{"formula": "K2Au2GeSe4", "sg": "Fddd", "case": "(001) surface, 11.8 Å film", "xc": "DFT (PBE)", "electron affinity (EA) [eV]": 3.4}
{"formula": "MoAlB MAB phase", "sg": "Cmcm", "case": "(001) surface, 6.2 Å film", "xc": "DFT (PBEsol)", "surface energy γ [J/m2]": 3.1}
{"formula": "NbTaN", "sg": "P31m, No. 157", "xc": "DFT (PBE)", "a-axis lattice constant [angstrom]": 5.313, "length of lattice vector c [angstrom]": 4.975}
{"formula": "MoWSSe3", "sg": "P3m1, No. 156", "case": "Mo(S)⁰, 24-atom host supercell", "xc": "DFT-LDA", "theoretical occupied-unoccupied gap [eV]": 0.000}
{"formula": "PtPd3Te4", "sg": "P-3m1, No. 164", "xc": "r2SCAN meta-GGA", "density of electronic states g(E) within roughly 0.2 eV on either side of the Fermi level [states/eV per atom]": 0.462}
{"formula": "TiHf3S8", "sg": "P2/m, No. 10", "case": "two-dimensional crystal, layer count 1", "xc": "PBE+D3(BJ)", "E_form [eV/atom]": -1.5}
{"formula": "CdHgS2(10-10) slab", "sg": "P63mc, No. 186", "case": "t_film = 3.6 Å", "xc": "DFT (PBEsol)", "electron affinity (EA) [eV]": 4.4}
{"formula": "SnHfGeSiO8", "sg": "P-1, No. 2", "xc": "DFT (PBEsol)", "E_form [eV/atom]": -2.3}